Simulation summary

| compound | space group | system | functional | remark | result |
|---|---|---|---|---|---|
| gas-phase ion-pair formation e⁻ + ReMe4 → ReMe3⁺ + CH3⁻ + e⁻ | - | - | PBE0-D3(BJ)//ωB97X-D3(BJ) | not checked against measurements | thermodynamic energy threshold E_thr at 0 K 9.15 eV |
| bare (0001) face of ruthenium | - | reaction MoCl5 → MoCl4* + Cl* at a full inhibitor layer of butanal (bound by butanal → C4H7O* + ½ H2; 3.8 per nm²), 1.57 nm² cell | r²SCAN+rVV10 | not checked against measurements; a higher saddle may lie on the way; from a constrained structure, not a true saddle; the inhibitors move aside, over an unknown barrier; the top may be a constrained point on the way into the layer | TS energy relative to separated reactants -1.43 eV; ΔE‡ shift of the TS level by the inhibitor (inhibited − uninhibited, best site on each) 4.39 eV |
| bare amorphous InGaZnO4 substrate | - | surface Zn atom (bonded to 3 O, and to Cl of the adsorbate; 2.7 Å below the adsorbate-free surface's top heavy atom) beside intact adsorbed BCl3, coverage 0.86 per nm² | HSE06 ΔSCF on r²SCAN+rVV10 geometries | its lab check passed, but had no case like this; one small patch, and a learned potential made the glass; partly dissociated, with a bond stretched by over 18%; at best metastable, as a reacted form is lower | ΔBE(Zn 2p3/2) vs. the substrate peak 0.23 eV |
| alpha-Al2O3 | R-3c | interstitial Fe, charge -1, spin 1/2, about C1 symmetry, nucleus: Fe with 3 O at 1.86 to 2.08 Å and 3 Al at 2.14 to 2.26 Å, part of the defect and with the most spin | DD-PBE0 on HSE06 geometries | this charge is never the stable one | net unpaired spin inside the atomic Voronoi polyhedron 1.290 electrons |
| Ni vacancy on the Si-terminated (011) surface of MnP-type NiSi | - | ideal cut, lowest-energy termination | r²SCAN | this method missed its lab check on pure metals' adatoms; a lower path may exist | diffusion barrier E_m along [100] 1.28 eV; activation energy for diffusion along [100] (formation + migration), stoichiometric crystal at 300 °C 2.04 eV |
| Heusler Rh2CuSn | Fm-3m | r2SCAN structure | PBEsol + Boltzmann transport with a constant mean free path | not checked against measurements | orbital magnetoresistance with the field perpendicular to the current (three-axis average, field × mean free path = 100 T nm) 0.43 %; orbital magnetoresistance with the field perpendicular to the current (three-axis average, field × mean free path = 1000 T nm) 16 %; orbital Δρ_∥/ρ_0 averaged over three axes at Bℓ = 100 T·nm 0.069 %; orbital Δρ_∥/ρ_0 averaged over three axes at Bℓ = 1000 T·nm 1.7 % |
| heterobilayer with GaS on top of polar CuInP2S6 | - | √3×√3 on 1×1 cells, rotated by 30°, the polar layer strained to fit, the polar layer's dipole away from GaS, which lies on its side without the Cu | rev-vdW-DF2 | not checked against measurements | valence band discontinuity (E_v of GaS minus E_v of the polar layer) 0.176 eV; valence band maximum of GaS relative to the vacuum level below the polar layer -5.944 eV; conduction band edge difference (GaS minus polar layer) 1.170 eV; GaS conduction band edge position versus the vacuum level outside the polar layer's bottom surface -3.529 eV |
| α-cristobalite SiO2(101) with 4.9 single Si-OH groups per nm² | - | reaction O-MoCl4* + H2S → O-MoCl3(SH)* + HCl (co-reactant's ligand exchange; following O-H* + MoCl5 → O-MoCl4* + HCl; the grafted Mo is bonded to one O of the surface), 1.63 nm² cell | r²SCAN+rVV10 | - | change in activation energy on including ZPE, with the adsorbed state as the initial state -0.04 eV; ZPE correction to the apparent activation barrier, measured from the separated reactants 0.06 eV; ZPE correction to the adsorption energy of the unreacted adsorbed state 0.10 eV; change in the reaction energy on including ZPE, for separated reactants going to separated products 0.01 eV |
| Ru–La pair (neutral atoms, isolated) | - | lowest electronic state found, relative to the separate atoms | scalar-relativistic LDA | not checked against measurements | interaction potential at an internuclear distance of 0.35 Å 9086.1 eV; interaction potential at an internuclear distance of 0.4 Å 6280.4 eV; interaction potential at an internuclear distance of 0.45 Å 4522.5 eV; interaction potential at an internuclear distance of 0.5 Å 3334.8 eV; interaction potential at an internuclear distance of 0.6 Å 1866.6 eV; interaction potential at an internuclear distance of 0.7 Å 1069.9 eV |
| tetragonal PbTiO3 | P4mm | interstitial C, in the growth that favours it most, with chemical potentials relative to the elements of 0 eV for C | r²SCAN with HSE06 band edges | a lower state may be missing; not checked against measurements | formation energy for E_F in the middle of the band gap 2.72 eV |
| GaN(0001) (initially 0.75 ML OH + 0.25 ML H2O filling the Ga top sites) with 5.7 Br atoms per nm² in place of OH | - | removal of one surface atom as GaBr3(g), 1.05 nm² cell | HSE06//r²SCAN+rVV10 | not checked against measurements; a rebuilt layer, which a real surface needn't reach; an upper bound; the polar slab has an unscreened field; the starting surface has a lower form | lowest-energy removal cost among the sites examined, any ligands taken off the surface 3.16 eV |
| gas-phase ion-pair process e⁻ + SiH(NCO) → SiH⁺ + NCO⁻ + e⁻ | - | - | CCSD(T)//ωB97X-D3(BJ) | not checked against measurements | thermodynamic energy threshold E_thr at 0 K 9.03 eV |
| NbAl3 | I4/mmm | (110) surface, outer planes as cut: AlNb/Al2/AlNb/Al2 at depths of 0.0/1.4/2.7/4.1 Å, axes: 3.8 × 3.8 × 8.6 Å | rev-vdW-DF2 | not checked against measurements | workfunction 4.37 eV |
| reaction 2 RuAl(s) + Al(C2H5)3(g) → Ru2Al3(s) + 9/4 C(s) + 15/4 CH4(g) | - | - | optB88-vdW//rev-vdW-DF2 | this method missed its lab check, putting depositions too far uphill | reaction energy from total electronic energies -2.88 eV; reaction free energy at 200 °C with each gas at 1 bar -4.33 eV; reaction free energy at 300 °C with each gas at 1 bar -4.60 eV; reaction free energy at 400 °C with each gas at 1 bar -4.86 eV |
| bare (111) face of copper | - | reaction HfCp(NMe2)3 → Hf(C5H5)(NMe2)2* + NMe2* (HfCp(NMe2)3 = (cyclopentadienyl)tris(dimethylamido)hafnium) at a full inhibitor layer of acetic acid (bound by AcOH → C2H3O2* + ½ H2; 6.7 per nm²), less one molecule per cell,, 1.48 nm² cell | r²SCAN+rVV10 | not checked against measurements; a product has no bond to the surface, and might desorb; a surface atom is drawn up, over an unknown barrier; the inhibitors move aside, over an unknown barrier | reaction energy before product desorption, relative to the separated reactants 0.18 eV |
| the reaction NH3* + Cl* → NH2* + HCl* on Si-terminated tetragonal MoSi2(112) | - | - | RPBE//rev-vdW-DF2 | a lower minimum lies just before the saddle | E_act vs. separately adsorbed reactants 1.16 eV |